Computed values

r²SCAN gives Al-site Cl at the commensurate Al₃Sc(111)/TaN(0001) heterointerface, with TaN in the WC structure type and N-terminated (lowest-energy site, one solute atom per 0.87 nm², 1:4 surface unit cell match, twist angle 0°, TaN strain -1.6% and -1.6%) (remark: an idealized interface, with no sites tried inside the TaN) a r_min(Cl–Al) measured from the solute of 2.47 Å, a r_min(Cl–Sc) measured from the solute of 2.47 Å, a r_min(Cl–N) measured from the solute of 2.71 Å, an atoms-in-molecules (AIM) charge of the Cl solute atom of -1.03 e and a Voronoi volume V_V of solute Cl of 15.4 Å3.
r²SCAN gives Cl substituting Al at the metastable Σ5 (310)[001] symmetrical tilt grain boundary of θ-CuAl₂ (most favorable segregation site, 1 solute per 0.91 nm²) (remark: a lower structure may exist) a r_min(Cl–Al) measured from the solute of 2.35 Å, a r_min(Cl–Cu) measured from the solute of 3.24 Å, an atoms-in-molecules (AIM) charge of the Cl solute atom of -1.03 e and a Voronoi volume V_V of solute Cl of 21.5 Å3.